With DFT-PBE, we obtain for beta-FeB in Pnma (+2% biaxial strain in the (001) plane) (remark: doubtful) an E(ε) − E(0) of 9.368 meV per atom.
With DFT-PBE, we obtain for trigonal C2 Hf1 Si1 in P3m1 an E_f of -0.1 eV per atom.
Calculations on monoclinic Rh2 Ru3 in C2/m (+6.75% shear strain between [001] and [010]) with DFT-PBEsol yield a density of states N(E) averaged over approximately EF ± 0.2 eV of 1.022 states/eV per atom.
With EAM (force field), we obtain for orthorhombic Ag1 Au1 Cu2 in Pmm2 a bulk modulus B of 133 GPa.
Calculations on Rh2Al5 in P63/mmc with PET-MAD-S 1.6 (machine-learned potential) yield an atomic volume of 15 Å³ per atom.
With DFT (LDA), we obtain for tetragonal Ge1 Pd1 Ti1 in P4/nmm a density of states N(E) averaged over approximately EF ± 0.2 eV of 0.791 states/eV per atom.
Calculations on Sc5C3N in P63mc with PET-OMat-S (machine-learned potential) yield a bulk modulus B of 118 GPa.
Calculations on NbWSe3Te in P3m1 (+2.25% biaxial strain in the (0001) plane, other dimensions held) with PBE+D3(BJ) yield a nearest-neighbor distance averaged over all atoms of 2.610 angstrom, a shortest Nb nearest-neighbour distance of 2.578 angstrom and a distance from Nb to its farthest first-shell neighbor of 2.784 angstrom.